First-principles data

- monoclinic ordered In₀.₄Ga₀.₆As₀.₆Sb₀.₄ [Cm], (010) facet, 4.2 Å film: vdW-DF2 (remark: doubtful: it includes the strain energy of another functional's geometry) surface energy 0.32 J/m2
- orthorhombic Ca₂ZrO₄ [Pbam], (100) facet, 14.2 Å film: HSE06 ionisation energy 6.63 eV
- Ca8Y [I4/mmm]: PBEsol frequency of the lowest Γ-point optical mode (negative values denote imaginary frequencies) 88.85 cm⁻¹
- tetragonal Ti₂TaSn [P4₂/mmc], neutral Ti antisite on the Ta site (Ti_Ta), 32-atom cell: HSE06 density of electronic states g(E) within roughly 0.4 eV on either side of the Fermi level 1.111 states/eV per atom
- rhombohedral BaHfAs₂ [R3̄m]: r²SCAN+SOC density of electronic states g(E) within roughly 0.4 eV on either side of the Fermi level 0.149 states/eV per atom
- hexagonal GaTe, Zr dopant on a Ga site (Zr_Ga), 1 in 16: r²SCAN+rVV10 length of lattice vector a 4.092 angstrom, unit-cell edge length c 17.01 angstrom, average bond length at the dopant site (4 nearest neighbors) 2.737 angstrom, per-atom volume change ΔV/V0 1.304 %
- rhombohedral Bi₂SSe₂ [R3m], 2D form, 3 layers: HSE06+D3 calculated minimum direct band gap 0.855 eV
- trigonal TiTaNb [P3m1], neutral vacant Ta site (Vac_Ta), 27-atom cell: HISS density of electronic states g(E) within roughly 0.4 eV on either side of the Fermi level 0.971 states/eV per atom